Calculations on a W-for-Al substitution (WAl) in alpha-aluminum oxide in R-3c (overall spin moment 0 μB when the defect charge is -3, 1 μB when it is -4) with r²SCAN (remark: one charge is never the lowest (negative U); a lower electronic state was found; an unsure charge correction; a lower state was found; such values missed their lab check) yield a relaxation energy in charge state -3, from the equilibrium geometry of charge state -4 of 1.79 eV.
With HSE06 + transition-state theory with r²SCAN prefactors, we obtain for a doubly H-occupied O vacancy in a-InGaZnO4 (quench rate 270×10¹² K/s) (mean of the values at the individual sites) (remark: a learned potential made the glass; not checked against measurements; in r2SCAN it would probably ionise first at some sites; a larger cell would probably lower r2SCAN's barrier at some sites) a log10 hop frequency per second over the lowest barrier taking two H bonded to metals to H2, charge 0, 100 °C of -7.7, a log10 hop frequency per second over the lowest barrier taking two H bonded to metals to H2, charge 0, 250 °C of -1.6 and a log10 hop frequency per second over the lowest barrier taking two H bonded to metals to H2, charge 0, 400 °C of 1.8.
Calculations on a single Cu adatom on Al(111) with 0.25 ML Ir substituted into the top layer with r²SCAN+rVV10 (remark: this method missed its lab check on metal adatoms; a lower site may have been missed; probably depends on the cell's size; the added element's arrangement is assumed; one such structure, met by chance) yield a ΔE_ads relative to the free atom, after incorporation into or rearrangement of the surface of -5.617 eV.
With ωB97M-V//r²SCAN+rVV10, we obtain for the ligand transfer F* + HCl → Cl* + HF, which hands Cl to a top In atom (originally bonded to 6 F) on InF3 (01-12) surface (lateral cell area of 1.17 nm²) (remark: not checked against measurements) a ΔE_min of the bound states found relative to the separated reactants of -1.35 eV and a reaction energy from the most stable bound state found to the separated products of 1.02 eV.
Calculations on a K interstitial (K(i)) in zinc blende gallium arsenide in F-43m (at the energy minimum of the migration path) with r²SCAN (remark: this method missed its lab check) yield a relaxation volume for q = +1, E_F at the VBM of 31.1 Å3 and a trace of the relaxation volume tensor for q = +1, E_F at the CBM of 48.8 Å3.
With RPBE ΔSCF on r²SCAN+rVV10 geometries, we obtain for an O atom (in C5H7O2; bonded to C, and to Ir of the surface; O-C 1.25 Å, O-surface Ir 2.14 Å) of the adsorbed product of the step Cu(acac)2 → Cu(acac)* + acac* on bare Ir(111) (coverage 0.98 per nm²) (remark: its lab check passed, but had no case like this; the product may have lower forms) an O 1s BE (vs. E_F, one-point calibration to experiment) of 531.24 eV.
With r²SCAN+rVV10, we obtain for a C atom (bonded to 3 H and N; 4.9 Å above the adsorbate-free surface's top heavy atom; one of 2 alike) of intact adsorbed Hf(NEtMe)4 on bare bixbyite In2O3(111) (coverage 0.56 per nm²) a length of the shortest carbon–hydrogen bond of 1.09 Å, a length of the longest carbon–hydrogen bond of 1.10 Å and a bond distance R(C–N) of 1.46 Å.
Calculations on a defect pair of a P antisite on the In site and a Be-for-In substitution (PIn–BeIn) in zinc blende indium phosphide (charge 0, Cs symmetry, local vibrational mode: the 13th highest of 13 found about its light atoms, mainly a stretch of P-P, in a phonon gap) with r²SCAN (remark: its lab check passed, but had no case like this; further local modes may be missing) yield a wave number within the harmonic approximation of 187 cm⁻¹.